optB88-vdW run on Ba2TiSnO6 (space group Amm2, #38), uniaxial strain ε = +2.4% along [100] finished: directional harmonic mean hole mass ⟨1/mh*⟩⁻¹ = 1.158 mₑ, E_strain = 4.635 meV atom⁻¹, stress along the uniaxial loading direction (positive for tension) = 4.306 GPa
DFT-PBE run on dichromium pentafluoride (space group C2/c, #15), alternating spin-up and spin-down (001) planes finished: density = 3.518 g/cm3, mean nearest-neighbor separation = 1.935 Å
PBE+U run on AgCr2Ga3O8 (space group Pmna, #53) finished: total magnetic moment per atom = 0.43 μB per atom
DFT-HSE06 run on plumbous oxide, sheet finished: valence band maximum below the vacuum level = 5.17 eV